crystal	space group	system	method	nitrogen adsorption energy E_ads using this trial's XC functional [eV]
PtLaSi(112) slab	No. 109	-	DFT (r2SCAN)	-1.58
Ba2Zn	I4/mmm	(001) surface	DFT (r2SCAN)	-0.47